First-principles data

We ran HSE06 on Ag on Zn's site next to Li on Zn's site in wurtzite ZnO in P63mc (charge -1, spin 1/2, about Cs symmetry, nucleus: Ag with 4 O at 2.02 to 2.31 Å, part of the defect and with the most spin) (remark: transition-metal guests' couplings missed their lab check; the orbital term is left out, and may be large) and found that its principal value of A(¹⁰⁷Ag) closest to zero is 13.4 MHz, its ¹⁰⁷Ag HFC tensor eigenvalue with the second-largest absolute value is 18.2 MHz, its ¹⁰⁷Ag A-tensor principal component (largest in magnitude) is -72.7 MHz and its core-polarisation contribution to the isotropic ¹⁰⁷Ag hyperfine constant is 15.0 MHz.